Within r²SCAN, a (100) slab of MoZrGe (Pnma) (3.5 Å thick) is found to have an average nearest-neighbor distance of 2.580 Å, a height difference between the highest and lowest nuclei in the film of 2.314 Å and a minimum interatomic distance of 2.552 Å.
Within HSE, a (001) slab of NiZrGe (P4/nmm) (12.8 Å thick) is found to have a density of states N(E) averaged over approximately E<sub>F</sub> ± 0.2 eV of 0.214 states/eV per atom.